Computed values

With DFT-LDA, we obtain for LaSc [Pmma, no. 51] (remark: doubtful: it includes the strain energy of another functional's geometry) an energy of mixing from Sc and La in the P63/mmc structure of 44.92 meV/atom.